First-principles data

Formula & Symmetry & Functional & D(E) averaged from about 0.2 eV below to about 0.2 eV above E$_{F}$ [states/eV per atom] \\
\hline
TaMo2B6 & P6/mmm & revTPSS & 0.479 \\